Computed values

reaction TaH3(cyclo[CCHCHCHCH])(Cp)* → TaH3(Cp)* + cyclo[CCHCHCHCH]* on Si-terminated TaSi2(10-12) / harmonic transition-state theory on rev-vdW-DF2 (remark: this method missed its lab check on barriers; the surface itself rearranges; the barrier may be too low, as DFT didn't follow the whole path) / log10 of the reverse rate coefficient in s⁻¹ per surface site at 300 °C, for unit coverages of the reacting species: 0.7
surface step Ti(CH$_3$)Cl$_3$* + H* ⟶ Ti(CH$_3$)Cl$_2$* + HCl* on C54-type TiSi$_2$(111) terminated by Si / harmonic transition-state theory on optB88-vdW//rev-vdW-DF2 (remark: the same calculation in rev-vdW-DF2 missed its lab check on barriers; a pose that displaces a surface atom is lower) / log10 of the reverse rate coefficient in s⁻¹ per surface site at 300 °C, for unit coverages of the reacting species: 10.7
reaction H2O* + O* → 2 OH* on Mo/Si-terminated tetragonal MoSi2(110) / harmonic transition-state theory on rev-vdW-DF2 (remark: this method missed its lab check on barriers) / log10 of the reverse rate coefficient in s⁻¹ per surface site at 300 °C, for unit coverages of the reacting species: 11.8
the reaction AlH2(hfac)* → AlH2* + hfac* on Rh(111), hfac: hexafluoroacetylacetonate / harmonic transition-state theory on optB88-vdW//rev-vdW-DF2 (remark: the same calculation in rev-vdW-DF2 missed its lab check on barriers; a bond is so stretched that an adsorbate may be little more than its pieces; only an estimate, as no saddle converged) / log10 of the reverse rate coefficient in s⁻¹ per surface site at 300 °C, for unit coverages of the reacting species: 8.9
NbI* + H* → Nb* + HI* on NbSi$_2$ (10-12), Si-terminated surface / harmonic transition-state theory on RPBE//rev-vdW-DF2 (remark: the surface itself rearranges) / log10 of the reverse rate coefficient in s⁻¹ per surface site at 300 °C, for unit coverages of the reacting species: 13.1
*MoF$_6$ → *MoF$_5$ + *F on Mo(110) predosed with boron to 23.2 atoms nm⁻², lateral cell area: 1.12 nm² / harmonic transition-state theory on r2SCAN+rVV10//rev-vdW-DF2 (remark: the same calculation in rev-vdW-DF2 missed its lab check on clean surfaces' barriers; a ligand has nearly left the adsorbed molecule; only an estimate, as no saddle converged; may be too fast, as any rise to the separated fragments isn't counted) / log10 of the reverse rate coefficient in s⁻¹ per surface site at 300 °C, for unit coverages of the reacting species: -1.0
surface decomposition of CH$_2$C(CH)N* to CH$_2$CCH* + N* on the Al termination of θ-CuAl$_2$(001) / harmonic transition-state theory on r2SCAN+rVV10//rev-vdW-DF2 (remark: the same calculation in rev-vdW-DF2 missed its lab check on barriers) / log10 of the reverse rate coefficient in s⁻¹ per surface site at 300 °C, for unit coverages of the reacting species: -5.4
Al(CH$_3$)$_2$F* dissociation to Al(CH$_3$)$_2$* + F* at the (0001) surface of ruthenium / harmonic transition-state theory on RPBE//rev-vdW-DF2 (remark: only an estimate, as no saddle converged; a reactant or product has no intact minimum) / log10 of the reverse rate coefficient in s⁻¹ per surface site at 300 °C, for unit coverages of the reacting species: 11.8
the reaction Si3H8* → SiH3SiH2SiH2* + H* on Si-terminated Mo5Si3(110) / harmonic transition-state theory on r2SCAN+rVV10//rev-vdW-DF2 (remark: the same calculation in rev-vdW-DF2 missed its lab check on barriers; a bond is so stretched that an adsorbate may be little more than its pieces; it probably has a faster way to split; no saddle, as the path falls straight to the products; a reactant or product has no intact minimum; further bonds break past the saddle) / log10 of the reverse rate coefficient in s⁻¹ per surface site at 300 °C, for unit coverages of the reacting species: 7.8
SiCl$_2$I$_2$(ads) → SiCl$_2$I(ads) + I(ads) on Ni-terminated δ-Ni$_2$Si(100) (axes b < a < c) / harmonic transition-state theory on r2SCAN+rVV10//rev-vdW-DF2 (remark: the same calculation in rev-vdW-DF2 missed its lab check on barriers; a bond is so stretched that an adsorbate may be little more than its pieces; the barrier may be too low, as DFT didn't follow the whole path) / log10 of the reverse rate coefficient in s⁻¹ per surface site at 300 °C, for unit coverages of the reacting species: -8.4
the reaction WOBr3* → WOBr2* + Br* on W(110) / harmonic transition-state theory on RPBE//rev-vdW-DF2 (remark: the barrier may be too low, as DFT didn't follow the whole path; the path may not begin at the reactant's pose; DFT didn't follow the whole path) / log10 of the reverse rate coefficient in s⁻¹ per surface site at 300 °C, for unit coverages of the reacting species: 7.9
reaction CH3CH2CH2CH3* → CH3CH2CH2CH2* + H* on Si-terminated ZrSi2(021) (axes c < a < b) / harmonic transition-state theory on RPBE//rev-vdW-DF2 (remark: the barrier may be too low, as DFT didn't follow the whole path) / log10 of the reverse rate coefficient in s⁻¹ per surface site at 300 °C, for unit coverages of the reacting species: -3.4 / reactive sticking coefficient at 300 °C (log10): -19.1
the reaction Si2Cl6* → 2 SiCl3* on Si-terminated CoSi2(111) / harmonic transition-state theory on RPBE//rev-vdW-DF2 (remark: only an estimate, as no saddle converged) / log10 of the reverse rate coefficient in s⁻¹ per surface site at 300 °C, for unit coverages of the reacting species: -13.4 / reactive sticking coefficient at 300 °C (log10): -25.9
bond scission in SiClN(C(CH$_3$)(NCH(CH$_3$)$_2$))(CH(CH$_3$)$_2$)* giving iPr-amd* + SiCl* on NiSi(111) with mixed Ni/Si termination, iPr-amd: N,N'-diisopropylacetamidinate / harmonic transition-state theory on RPBE//rev-vdW-DF2 / log10 of the reverse rate coefficient in s⁻¹ per surface site at 300 °C, for unit coverages of the reacting species: 0.6
HF* + O* -> OH* + F* step on the Co(0001) slab / harmonic transition-state theory on RPBE//rev-vdW-DF2 / log10 of the reverse rate coefficient in s⁻¹ per surface site at 300 °C, for unit coverages of the reacting species: 10.2
cyclo[CH$_2$CH$_2$CH$_2$CH$_2$CH$_2$CH$_2$]* ⟶ cyclo[CH$_2$CH$_2$CH$_2$CH$_2$CH$_2$CH]* + H* on Al$_3$Ti(110) with Al termination / harmonic transition-state theory on RPBE//rev-vdW-DF2 / log10 of the reverse rate coefficient in s⁻¹ per surface site at 300 °C, for unit coverages of the reacting species: 4.8 / reactive sticking coefficient at 300 °C (log10): -20.2
the reaction AlHF* → AlF* + H* on Al/Ir-terminated IrAl(110) / harmonic transition-state theory on r2SCAN+rVV10//rev-vdW-DF2 (remark: the same calculation in rev-vdW-DF2 missed its lab check on barriers) / log10 of the reverse rate coefficient in s⁻¹ per surface site at 300 °C, for unit coverages of the reacting species: 11.1
CHNH$_2$ dissociation into NH$_2$ and CH on the Si-terminated (011) surface of PtSi (lattice axes b < a < c) / harmonic transition-state theory on RPBE//rev-vdW-DF2 (remark: the surface itself rearranges) / log10 of the reverse rate coefficient in s⁻¹ per surface site at 300 °C, for unit coverages of the reacting species: 0.1
surface reaction Mo(NH$_3$)I(ads) → Mo(NH$_2$)I(ads) + H(ads) on the Mo/N-terminated (001) plane of β-Mo$_2$N / harmonic transition-state theory on RPBE//rev-vdW-DF2 (remark: the program warned about an electronic state) / log10 of the reverse rate coefficient in s⁻¹ per surface site at 300 °C, for unit coverages of the reacting species: -1.5
step in which adsorbed CH$_3$NCH$_2$ and adsorbed O react to give adsorbed CH$_3$NCH and adsorbed OH on Cu(111) / harmonic transition-state theory on rev-vdW-DF2 (remark: this method missed its lab check on barriers) / log10 of the reverse rate coefficient in s⁻¹ per surface site at 300 °C, for unit coverages of the reacting species: 4.9
reaction BC* → B* + C* on Al/Sc-terminated Al3Sc(111) / harmonic transition-state theory on rev-vdW-DF2 (remark: this method missed its lab check on barriers; the surface itself rearranges; an adsorbed atom has sunk below the surface) / log10 of the reverse rate coefficient in s⁻¹ per surface site at 300 °C, for unit coverages of the reacting species: 6.0
AlH(CH$_3$)$_2$* + TiCl$_4$* -> AlH(CH$_3$)$_2$Cl* + TiCl$_3$* on γ-TiAl(110) with Al termination / harmonic transition-state theory on RPBE//rev-vdW-DF2 (remark: a bond is so stretched that an adsorbate may be little more than its pieces; may include the slab's own magnetism) / log10 of the reverse rate coefficient in s⁻¹ per surface site at 300 °C, for unit coverages of the reacting species: 9.3
CH$_3$C* dissociation into CH$_3$* and C* on the Al-terminated Al$_3$Ta(110) surface / harmonic transition-state theory on optB88-vdW//rev-vdW-DF2 (remark: the same calculation in rev-vdW-DF2 missed its lab check on barriers; a lower minimum than the products' lies just after the saddle) / log10 of the reverse rate coefficient in s⁻¹ per surface site at 300 °C, for unit coverages of the reacting species: 1.7
the reaction CH3C(CH2)CH3* → CH3C(CH2)CH2* + H* on Ru/Si-terminated CsCl-type RuSi(110) / harmonic transition-state theory on RPBE//rev-vdW-DF2 / log10 of the reverse rate coefficient in s⁻¹ per surface site at 300 °C, for unit coverages of the reacting species: 6.3 / reactive sticking coefficient at 300 °C (log10): -15.3
CCCHCC* → CHCC* + C2* step on the ScSi(010) slab with Sc and Si in its terminating layer (bulk axis order c < a < b) / harmonic transition-state theory on rev-vdW-DF2 (remark: this method missed its lab check on barriers; the program warned about an electronic state) / log10 of the reverse rate coefficient in s⁻¹ per surface site at 300 °C, for unit coverages of the reacting species: 0.9
OOH* dissociation to OH* + O* at the (111) surface of iridium / harmonic transition-state theory on r2SCAN+rVV10//rev-vdW-DF2 (remark: the same calculation in rev-vdW-DF2 missed its lab check on barriers; no saddle was found on the path) / log10 of the reverse rate coefficient in s⁻¹ per surface site at 300 °C, for unit coverages of the reacting species: -10.2
the reaction Al(iPr-amd)I* → AlI* + iPr-amd* on Al/Ni-terminated NiAl(110), iPr-amd: N,N'-diisopropylacetamidinate / harmonic transition-state theory on RPBE//rev-vdW-DF2 (remark: the saddle has no imaginary mode on a rigid slab; the barrier may be far too high, as the path may not begin at the reactant's lowest pose; DFT didn't follow the whole path) / log10 of the reverse rate coefficient in s⁻¹ per surface site at 300 °C, for unit coverages of the reacting species: 7.5
elementary step Al(CH3CH(CH2)CH3)2* + RhCl(PF3)2* → Al(CH3CH(CH2)CH3)2Cl* + Rh(PF3)2* on RhAl(110) with mixed Al/Rh termination / harmonic transition-state theory on rev-vdW-DF2 (remark: this method missed its lab check on barriers; an adsorbate has partly split; no saddle, as the path falls straight to the products) / log10 of the reverse rate coefficient in s⁻¹ per surface site at 300 °C, for unit coverages of the reacting species: 4.8